First-principles data

Task: estimate the r2SCAN result for Pd diffusion along the Cu(111)/Ti-terminated TiN(111) coincidence interface (matched at 4:3 surface cells, rotated by 30°, TiN strained by -2.4% and -2.4%) (remark: this method missed its lab check; an idealized interface).
Answer: migration barrier of the pair of substitutional Pd and a vacancy on Cu sites (along [-101]) 0.68 eV and migration barrier of the pair of substitutional Pd and a vacancy on Cu sites (along [1-21]) 0.68 eV